Simulation summary

According to r2SCAN+rVV10, MnCuCs2I3Cl3 (No. 42) has a me* of 0.78 m₀.